compound & symmetry & theory & remark & result \\
\hline
LaBiO4 & I41/a & r²SCAN & - & energy above the convex hull 27 meV/atom; cohesive energy per atom 5.08 eV per atom; volumetric mass density 7.60 g/cm3; DFT+SOC formation energy -2.077 eV per atom \\
Cr3Mn2N & No. 76 & r²SCAN & - & electric field gradient V_zz at N 0.40 ×10²¹ V/m²; electric field gradient asymmetry η at the nitrogen nucleus 0.31; N NQCC (absolute value) 0.200 MHz; highest NQR transition frequency for N 0.165 MHz \\
LaAg2ZnF8 & P-1 & r²SCAN & - & formation energy per atom -2.57 eV per atom \\
Gd7RuI12 & R-3 & r2SCAN+rVV10 & - & second-order elastic constant C11 44.7 GPa; second-order elastic constant C12 13.7 GPa; second-order elastic constant C13 13.9 GPa; second-order elastic constant C33 38.8 GPa; second-order elastic constant C44 14.6 GPa; second-order elastic constant C14 2.9 GPa \\
CaNi2Ir3 & No. 191 & r²SCAN & - & density of states at the Fermi energy 0.88 per eV per atom \\
AlTe & R3m & r2SCAN+rVV10 & - & in-plane (ab) electron effective mass 0.33 m_e; electron effective mass along c 0.51 m_e \\
Ag2Au9Zn & No. 123 & r²SCAN & - & density of states at the Fermi energy 0.29 per eV per atom \\
MnPd5Al2 & I4/mmm & r²SCAN & - & mean atoms-in-molecules (AIM) basin volume for Mn 11.7 Å³; mean atoms-in-molecules (AIM) basin volume for Pd 18.7 Å³; mean atoms-in-molecules (AIM) basin volume for Al 5.5 Å³ \\
La6PdAg2 & No. 38 & r²SCAN & - & ħω_p 1.83 eV; Fermi velocity v_F (rms) 2.05 ×10⁵ m/s; product of electrical resistivity ρ and carrier mean free path λ 33.4 ×10⁻¹⁶ Ω m²; smallest principal plasma frequency 1.62 eV; maximum plasma frequency 2.15 eV; ρ_0λ along the best axis 25.9 ×10⁻¹⁶ Ω m² \\
K3Ag2VCl9 & P-3m1 & r2SCAN+U+rVV10 & - & closest V–Cl contact distance 2.38 Å; closest Ag–Cl contact distance 2.52 Å; closest K–Cl contact distance 3.45 Å \\
La3AgN & No. 63 & r2SCAN+rVV10 & metallic, and in good metals electrons carry most of the heat & bulk-to-shear modulus ratio 3.59; longitudinal wave speed c_L 3.34 km/s; v_t 1.51 km/s; mean sound speed 1.70 km/s; T_D 171 K; lower limit of lattice thermal conductivity 0.41 W/mK \\
Na2MnTi2Se6 & C2/m & r²SCAN & - & conduction-band effective mass 1.50 m_e \\